1. EuCd2As2 (P-3m1): r2SCAN+rVV10 elongation of the equilibrium shape 1, flatness of the equilibrium shape 1.05, mean surface energy of the equilibrium shape 0.64 J/m², formation energy of a 5 nm particle -0.641 eV per atom, share of the equilibrium shape on {0001} 16 %
2. Ba2InO3F (P4/nmm): r2SCAN elongation of the equilibrium shape 1, flatness of the equilibrium shape 2.01, share of the equilibrium shape on its main form of face 48 %, mean surface energy of the equilibrium shape 0.57 J/m², formation energy of a 5 nm particle -2.722 eV per atom, sphericity of the equilibrium shape 0.82
3. Eu2BrClF2 (P4mm): r2SCAN elongation of the equilibrium shape 1, flatness of the equilibrium shape 2.77, share of the equilibrium shape on its main form of face 55 %, mean surface energy of the equilibrium shape 0.34 J/m², formation energy of a 5 nm particle -3.319 eV per atom, sphericity of the equilibrium shape 0.78
4. hexagonal ε-NbN: r2SCAN elongation of the equilibrium shape 1.65, flatness of the equilibrium shape 1, mean surface energy of the equilibrium shape 1.75 J/m², formation energy of a 5 nm particle -0.936 eV per atom, sphericity of the equilibrium shape 0.91
5. EuCuSF (P4/nmm): r2SCAN elongation of the equilibrium shape 1, flatness of the equilibrium shape 1.14, mean surface energy of the equilibrium shape 0.62 J/m², formation energy of a 5 nm particle -2.173 eV per atom, sphericity of the equilibrium shape 0.90
6. Ni12Sn3Te2 (I4mm): r2SCAN elongation of the equilibrium shape 1, formation energy of a 5 nm particle -0.025 eV per atom
7. SrNpN2 (R-3m): r2SCAN elongation of the equilibrium shape 1.02, flatness of the equilibrium shape 1, mean surface energy of the equilibrium shape 0.73 J/m², formation energy of a 5 nm particle -1.274 eV per atom
8. NaLa (P4/nmm): r2SCAN elongation of the equilibrium shape 1, flatness of the equilibrium shape 2.45, share of the equilibrium shape on its main form of face 53 %, mean surface energy of the equilibrium shape 0.33 J/m², sphericity of the equilibrium shape 0.79, share of the equilibrium shape on {0001} 53 %
9. La3BiO4Se3 (Amm2): r2SCAN elongation of the equilibrium shape 1.08, flatness of the equilibrium shape 1.16, share of the equilibrium shape on its main form of face 44 %, mean surface energy of the equilibrium shape 0.65 J/m², formation energy of a 5 nm particle -2.450 eV per atom, sphericity of the equilibrium shape 0.92
10. Li2EuSiS4 (I-42m): r2SCAN elongation of the equilibrium shape 1.21, flatness of the equilibrium shape 1, share of the equilibrium shape on its main form of face 32 %, mean surface energy of the equilibrium shape 0.58 J/m², formation energy of a 5 nm particle -1.464 eV per atom, sphericity of the equilibrium shape 0.94
11. Eu2PI (R-3m): r2SCAN+rVV10 elongation of the equilibrium shape 1, flatness of the equilibrium shape 1.25, mean surface energy of the equilibrium shape 0.59 J/m², formation energy of a 5 nm particle -1.513 eV per atom
12. SrEuO2 (R-3m): r2SCAN elongation of the equilibrium shape 1.01, flatness of the equilibrium shape 1, share of the equilibrium shape on its main form of face 99 %, mean surface energy of the equilibrium shape 0.59 J/m², formation energy of a 5 nm particle -2.891 eV per atom, sphericity of the equilibrium shape 0.81